Calculated properties

* polar orthorhombic (Pca2_1) Hf0.5Zr0.5O2, Y on 3.12% of cation sites, Sc on 3.12% of cation sites, compensating O vacancies on 1.56% of O sites, stress-free, one Hf15Zr15YScO63 SQS, monodomain, 1 = long axis, 3 = polarization direction with fluorite as the nonpolar reference: r²SCAN+rVV10 (remark: not checked against measurements) piezoelectric coefficient d33 -2.2 pm/V, piezoelectric coefficient d31 -1.9 pm/V, piezoelectric coefficient d32 -2.3 pm/V, piezoelectric coefficient d15 -2.2 pm/V, piezoelectric coefficient d24 7.8 pm/V, d33,f with in-plane substrate clamping, along c -3.50 pm/V